According to SG4, Cd₅Pb₃Sn₂Se₄Te₆ in C2, monoclinic (remark: doubtful: it includes the strain energy of another functional's geometry) has a mixing enthalpy with respect to Imm2 Pb₄SnSe₂Te₃ and Imm2 Cd₄SnSe₂Te₃ of 27.00 meV per atom.